DFT results

crystal  system  method  remark  result
BCl3 on the bare p(2×2)-reconstructed Si(100) surface with buckled dimers  coverage 0.85 × 10¹⁴ cm⁻², molecular state  r2SCAN+rVV10  at best metastable, as a reacted form is lower in r2SCAN+rVV10  net atoms-in-molecules (Bader) charge on the adsorbate -1.00 e; vacuum level shift ΔE_vac due to adsorption 0.94 eV
Si-terminated MoSi2(10-11) slab (hexagonal bulk structure) with CH2CHC adsorbed  -  rev-vdW-DF2  -  net QTAIM charge on the adsorbate -1.94 e; work function change upon adsorption at one adsorbate per 1.07 nm² -0.51 eV; maximum harmonic vibrational wavenumber of the adsorbate 3006 1/cm
CH2C adsorbate on Mo3Si(110), Si-terminated  -  rev-vdW-DF2  -  net QTAIM charge on the adsorbate -1.24 e; work function change upon adsorption at one adsorbate per 1.35 nm² -0.05 eV; maximum harmonic vibrational wavenumber of the adsorbate 3057 1/cm
Si(nPr)Cl3 adsorbed on bare Co(0001)  coverage 1.19 × 10¹⁴ cm⁻², molecular state  r2SCAN+rVV10  at best metastable, as a reacted form is lower in r2SCAN+rVV10  net atoms-in-molecules (Bader) charge on the adsorbate -0.07 e; ΔΦ -0.74 eV; absolute net spin population of the adsorbate from Hirshfeld analysis 0.07 μ_B
Mo((CH3)3CN)2(CH3NCH2)(N(CH3)2) adsorbed on Mo(110)  -  rev-vdW-DF2  -  net QTAIM charge on the adsorbate -1.60 e; work function change upon adsorption at one adsorbate per 1.75 nm² -1.18 eV; maximum harmonic vibrational wavenumber of the adsorbate 3069 1/cm
Cp adsorbed on Al/Ni-terminated NiAl(110) precovered with 12.2 Al per nm²  1.64 nm² surface supercell  rev-vdW-DF2  -  net QTAIM charge on the adsorbate -1.95 e; Δφ on adsorption -0.33 eV; maximum harmonic vibrational wavenumber of the adsorbate 3081 1/cm
Ta(CH3)Br4 adsorbed on Al-terminated Al3Ta(110)  -  rev-vdW-DF2  -  net QTAIM charge on the adsorbate -1.67 e; work function change upon adsorption at one adsorbate per 1.4 nm² 0.51 eV; maximum harmonic vibrational wavenumber of the adsorbate 3019 1/cm
N2H4 adsorbed on the (0001) face of ruthenium with an existing adlayer of 1.9 EtCp/nm²  1.59 nm² surface supercell  rev-vdW-DF2  -  net QTAIM charge on the adsorbate 0.14 e; Δφ on adsorption -0.44 eV; maximum harmonic vibrational wavenumber of the adsorbate 3338 1/cm
CF on fluorinated α-Al2O3(0001) with 15.3 bridging F/nm²  coverage 0.73 × 10¹⁴ cm⁻², molecular state  r2SCAN+rVV10  at best metastable, as a reacted form is lower in r2SCAN+rVV10  net atoms-in-molecules (Bader) charge on the adsorbate 0.01 e; vacuum level shift ΔE_vac due to adsorption 0.04 eV; absolute net spin population of the adsorbate from Hirshfeld analysis 0.98 μ_B
NH adsorbed on TiN(111), with a full layer of NH in the places of the next N  coverage 1.08 × 10¹⁴ cm⁻², molecular state  r2SCAN+rVV10  an idealized termination; a bond of the surface opens  net atoms-in-molecules (Bader) charge on the adsorbate -0.97 e; ΔΦ 0.92 eV; absolute net spin population of the adsorbate from Hirshfeld analysis 0.00 μ_B
aniline adsorbed on a free monolayer of h-BN  coverage 0.74 × 10¹⁴ cm⁻², molecular state  r2SCAN+rVV10  -  net atoms-in-molecules (Bader) charge on the adsorbate 0.02 e; vacuum level shift ΔE_vac due to adsorption 0.20 eV
SiHF2 adsorbate on NiSi2(111), Si-terminated  -  rev-vdW-DF2  -  net QTAIM charge on the adsorbate -0.07 e; work function change upon adsorption at one adsorbate per 1.15 nm² 0.30 eV; maximum harmonic vibrational wavenumber of the adsorbate 2154 1/cm
iPrOH adsorbed on bare Ir(111)  coverage 0.98 × 10¹⁴ cm⁻², molecular state  r2SCAN+rVV10  -  net atoms-in-molecules (Bader) charge on the adsorbate 0.10 e; ΔΦ -1.11 eV
SiBr2N(CH3)2 adsorbate on TaSi2(10-12), Si-terminated  -  rev-vdW-DF2  -  net QTAIM charge on the adsorbate -0.59 e; work function change upon adsorption at one adsorbate per 1.53 nm² -0.25 eV; maximum harmonic vibrational wavenumber of the adsorbate 3055 1/cm
CO2 on O-precovered Rh(111) (9.9 O/nm²)  1.01 nm² surface supercell  rev-vdW-DF2  the search may have missed a lower arrangement of the layer  net QTAIM charge on the adsorbate -0.01 e; Δφ on adsorption -0.05 eV; maximum harmonic vibrational wavenumber of the adsorbate 2333 1/cm
CH4/θ-TaN(0001), bare Ta termination  coverage 1.12 × 10¹⁴ cm⁻², molecular state  r2SCAN+rVV10  the surface is metastable, as it has a lower form  net atoms-in-molecules (Bader) charge on the adsorbate -0.03 e; ΔΦ -0.15 eV
N(CH3)2 adsorbed on W(110)  -  rev-vdW-DF2  -  net QTAIM charge on the adsorbate -0.52 e; work function change upon adsorption at one adsorbate per 1.14 nm² -0.65 eV; maximum harmonic vibrational wavenumber of the adsorbate 2959 1/cm
ZrCl4 adsorption on OH- and H-covered Ge(100)-2×1, one OH and one H per dimer, all OH on the same side of the row  coverage 0.78 × 10¹⁴ cm⁻², molecular state  r2SCAN+rVV10  at best metastable, as a reacted form is lower in r2SCAN+rVV10  net atoms-in-molecules (Bader) charge on the adsorbate -0.10 e; vacuum level shift ΔE_vac due to adsorption 1.14 eV
SiH2Cl adsorbed on Si-terminated CoSi2(111)  -  rev-vdW-DF2  -  net QTAIM charge on the adsorbate -0.05 e; work function change upon adsorption at one adsorbate per 1.12 nm² 0.32 eV; maximum harmonic vibrational wavenumber of the adsorbate 2093 1/cm
Ni(Me-amd) adsorbed on Ni(111)  Me-amd: N,N'-dimethylacetamidinate  rev-vdW-DF2  -  net QTAIM charge on the adsorbate -0.16 e; work function change upon adsorption at one adsorbate per 0.85 nm² -1.75 eV; maximum harmonic vibrational wavenumber of the adsorbate 3084 1/cm
CO2 adsorbed on bare β-Ga2O3(010)  coverage 0.73 per nm², intact  r2SCAN+rVV10  the surface is metastable, as it has a lower form  net atoms-in-molecules (Bader) charge on the adsorbate -0.15 e; vacuum level shift ΔE_vac due to adsorption 0.12 eV
H/NiSi(111) (Ni/Si termination, Si precoverage 10.4 nm⁻²)  1.16 nm² surface supercell  rev-vdW-DF2  -  net QTAIM charge on the adsorbate -0.63 e; Δφ on adsorption -0.16 eV; maximum harmonic vibrational wavenumber of the adsorbate 2052 1/cm
SiClCH2CHCH2 on Ni-terminated δ-Ni2Si(100), axes b < a < c  -  rev-vdW-DF2  -  net QTAIM charge on the adsorbate 0.02 e; work function change upon adsorption at one adsorbate per 1.05 nm² -0.39 eV; maximum harmonic vibrational wavenumber of the adsorbate 3094 1/cm
SiCl4 adsorbed on a β-Si3N4(0001) surface terminated with 6.0 OH nm⁻² and 6.0 NH nm⁻²  coverage 0.67 × 10¹⁴ cm⁻², molecular state  r2SCAN+rVV10  the surface is metastable, as it has a lower form  net atoms-in-molecules (Bader) charge on the adsorbate 0.02 e; vacuum level shift ΔE_vac due to adsorption -0.15 eV